Compound & Space group & Theory & Remark & Energy of mixing from InP and InN in the F-43m structure [meV/atom] \\
\hline
In4P3N & #215 & SCAN & doubtful: it includes the strain energy of another functional's geometry & 106.2 \\